Task: estimate the r2SCAN result for Cu2Zr8AsP (P422) (1:1 superlattice).
Answer: atomic volume 19.2 Å³ per atom

Q: What does HSE06 give for ZrNiCuAl (P-3m1)?
A: The atomic volume is 14.9 Å³ per atom.

Q: What does r2SCAN give for K2BrCl (P4/mmm) (3:3 superlattice)?
A: The atomic volume is 33.7 Å³ per atom.

Task: estimate the PBEsol result for BiSbTe2Se2 (Cm) (1:1 superlattice).
Answer: atomic volume 32.1 Å³ per atom

Task: estimate the r2SCAN result for Ag2AuPt (R3m).
Answer: atomic volume 16.7 Å³ per atom

Q: What does HSE06 give for Ga2AgS3Br (Cm)?
A: The atomic volume is 24.3 Å³ per atom.

Q: What does PBEsol give for PbSnCdCa4 (R-3m) (2:2 superlattice)?
A: The atomic volume is 30.7 Å³ per atom.

Q: What does r2SCAN give for PtRuMo2Si2 (Pmc21) (1:1 superlattice)?
A: The atomic volume is 14.1 Å³ per atom.